DFT results

amorphous InGaZnO4 of low density (4.75 g/cm³), O atom (bonded to 2 Ga and 1 Zn; 3.37 Å from the defect) at an O vacancy holding one H (charge -1; as H on metal; the missing O was bonded to 3 In; nearest metals In at 2.0 Å, In at 2.2 Å, In at 2.3 Å, Ga at 3.2 Å and Zn at 3.6 Å)
functional: DFT-r2SCAN
remark: such values missed their lab check; a learned potential made the glass; it may ionize in a larger cell; metals trap two of the electrons, and in HSE06 such forms are almost never as stable as charge +1
quadrupole coupling C_Q of ¹⁷O: 5.73 MHz
field-gradient asymmetry η: 0.34